1. MoOCl2 adsorbed on Si-terminated Mo5Si3(110): rev-vdW-DF2 (remark: this method missed its lab check) E_ads (negative if bound) -4.05 eV, formation energy relative to Mo(s), HCl(g), H2O(g) and H2(g) -2.98 eV
2. adsorbed Al(N(CH3)2)2Cl on the Al–Rh-terminated (110) surface of RhAl: rev-vdW-DF2 (remark: this method missed its lab check) E_ads (negative if bound) -2.75 eV, formation energy with Al(s), CH4(g), NH3(g), HCl(g) and H2(g) as reference species -0.57 eV
3. Mo(CO)6 on hydroxylated monoclinic ZrO2(-111) with 4.5 bridging OH per nm², adsorbed without dissociation, 0.75/nm²: RPBE-D3//r2SCAN+rVV10 (remark: not checked against measurements) adsorption energy E_ads (negative = exothermic) -0.50 eV
4. atomic O adsorbed on fluorinated MgO(111), with 13.1 bridging F per nm², 1.09 adsorbates per nm²: rev-vdW-DF2//r2SCAN+rVV10 (remark: not checked against measurements; a bond of the surface opens) adsorption energy E_ads (negative = exothermic) -0.91 eV, adsorption energy using one-half the total energy of free O2 as the zero 2.17 eV
5. acetic acid adsorbed on hydroxylated wurtzite ZnO(0001), with 5.6 bridging OH per nm², coverage 0.92 per nm², intact: HSE06-D3//r2SCAN+rVV10 (remark: not checked against measurements; the slab has an unscreened polarization field; at best metastable, as a reacted form is lower in r2SCAN+rVV10; a bond of the surface opens) adsorption energy E_ads (negative = exothermic) -1.37 eV
6. hydroxylated monoclinic HfO2(-111) (2.3 terminal OH and 2.3 bridging OH per nm²) with adsorbed CH3F, adsorbed without dissociation, 0.76/nm²: rev-vdW-DF2//r2SCAN+rVV10 (remark: not checked against measurements) adsorption energy E_ads (negative = exothermic) -0.64 eV
7. AlHMe2 adsorbed on Si(100)-(2×1), with one OH and one H on each dimer, and every OH on the same side of the row, adsorbed without dissociation, 0.85/nm²: ωB97M-V//r2SCAN+rVV10 (remark: not checked against measurements; counts from the monomer, though the vapour can be largely dimers) adsorption energy E_ads (negative = exothermic) -1.44 eV
8. Hf(NEtMe)4 adsorbed on α-cristobalite SiO2(101) with 2.4 OSiMe3 and 2.4 OH per nm², adsorbed without dissociation, 0.61/nm²: rev-vdW-DF2//r2SCAN+rVV10 (remark: not checked against measurements; one of several forms of this termination) adsorption energy E_ads (negative = exothermic) -0.61 eV
9. NH3* on Cl-precovered Mo(110), 5.3 Cl nm⁻², periodic surface cell of 1.12 square nanometres: r2SCAN+rVV10//rev-vdW-DF2 (remark: the same calculation in rev-vdW-DF2 missed its lab check on clean surfaces) E_ads (negative if bound) -1.04 eV, change in adsorption energy relative to the clean surface (positive = weaker binding) 0.17 eV
10. trimethyl(pyrrolidino)silane adsorbed on bare Co(0001), coverage 0.68 per nm², intact: r2SCAN+rVV10 (remark: this method missed its lab check; at best metastable, as a reacted form is lower in r2SCAN+rVV10) adsorption energy E_ads (negative = exothermic) -1.18 eV
11. tricarbonyl(2,3-dimethylbutadiene)ruthenium adsorbed on amorphous Al2O3 with 7.2 OH per nm², coverage 0.90 per nm², intact: rev-vdW-DF2//r2SCAN+rVV10 (remark: not checked against measurements; one small patch, and a learned potential made the glass; the surface is metastable, as it has a lower form) adsorption energy E_ads (negative = exothermic) -0.85 eV
12. octafluorocyclobutane adsorbed on TiN(111), with a full layer of O in the places of the next N, adsorbed without dissociation, 1.08/nm²: rev-vdW-DF2 (remark: not checked against measurements; an idealized termination) adsorption energy E_ads (negative = exothermic) -0.30 eV
13. Si2Cl6 on the CH3O-modified NbSi2(10-12) slab (silicon termination, initial CH3O surface density 3.9 per nm²), periodic surface cell of 1.53 square nanometres: r2SCAN+rVV10//rev-vdW-DF2 (remark: the same calculation in rev-vdW-DF2 missed its lab check on clean surfaces; the surface itself rearranges; the layer rearranges into a higher form than its reference, and a lower one may exist; an adsorbed state may be short-lived) E_ads (negative if bound) -0.73 eV
14. PhSH adsorbed on hydroxylated anatase TiO2(001), with 4.7 terminal OH per nm², adsorbed without dissociation, 0.78/nm²: r2SCAN+rVV10 (remark: not checked against measurements; the real surface's reconstruction is left out) adsorption energy E_ads (negative = exothermic) -0.82 eV
15. N2H4 adsorbed on Ru(0001) precovered with 0.6 cymene per nm², 1.59 nm² cell, cymene: p-cymene: optB88-vdW//rev-vdW-DF2 (remark: the same calculation in rev-vdW-DF2 missed its lab check on clean surfaces) E_ads (negative if bound) -1.42 eV
16. atomic Cl adsorbed on GaAs(100)-(2×2), ending in As dimers with one H each, coverage 0.78 per nm²: ωB97M-V//r2SCAN+rVV10 (remark: not checked against measurements; a bond of the surface opens) adsorption energy E_ads (negative = exothermic) -2.11 eV, adsorption energy using one-half the total energy of free Cl2 as the zero -0.86 eV
17. O2 on amorphous Si3N4 (4.3 NH2 and 4.3 NH per nm²), adsorbed without dissociation, 0.86/nm²: HSE06-D3//r2SCAN+rVV10 (remark: not checked against measurements; one small patch, and a learned potential made the glass; the surface is metastable, as it has a lower form; at best metastable, as a reacted form is lower in r2SCAN+rVV10) adsorption energy E_ads (negative = exothermic) -0.15 eV
18. ZnEt2 adsorbed on hydroxylated bixbyite Y2O3(111), with 3.1 bridging OH per nm², adsorbed without dissociation, 0.52/nm²: rev-vdW-DF2//r2SCAN+rVV10 (remark: not checked against measurements) adsorption energy E_ads (negative = exothermic) -1.04 eV
19. ethanol adsorbed on clean Cu(111), adsorbed without dissociation, 1.14/nm²: RPA@PBEsol//r2SCAN+rVV10 (remark: this method missed its lab check) adsorption energy E_ads (negative = exothermic) -0.34 eV
20. butanal adsorbed on bare θ-TaN(0001), ending in Ta, adsorbed without dissociation, 1.12/nm²: r2SCAN+rVV10 (remark: this method missed its lab check; the surface is metastable, as it has a lower form) adsorption energy E_ads (negative = exothermic) -3.56 eV
21. AlCl3 adsorbed on AlN(10-10) with one OH on each top Al and one H on each top N, adsorbed without dissociation, 1.08/nm²: r2SCAN+rVV10 (remark: not checked against measurements; counts from the monomer, though the vapour can be largely dimers; the surface is metastable, as it has a lower form; a bond of the surface opens) adsorption energy E_ads (negative = exothermic) -2.29 eV
22. hexafluoroacetylacetone (enol) adsorbed on bare β-Mo2N(001), adsorbed without dissociation, 0.69/nm²: rev-vdW-DF2 (remark: the same calculation in r2SCAN+rVV10 missed its lab check; the surface is metastable, as it has a lower form) adsorption energy E_ads (negative = exothermic) -3.53 eV
23. AlHMe2 adsorbed on a free monolayer of MoS2, coverage 0.72 per nm², intact: RPBE-D3//r2SCAN+rVV10 (remark: not checked against measurements; counts from the monomer, though the vapour can be largely dimers) adsorption energy E_ads (negative = exothermic) -0.62 eV
24. CO2 adsorbed on Si0.5Ge0.5(100), with OH on each dimer's Si and H on its Ge, on alternate sides of the row, coverage 0.82 per nm², intact: rev-vdW-DF2//r2SCAN+rVV10 (remark: not checked against measurements; one random arrangement of the alloy; at best metastable, as a reacted form is lower in r2SCAN+rVV10) adsorption energy E_ads (negative = exothermic) -0.29 eV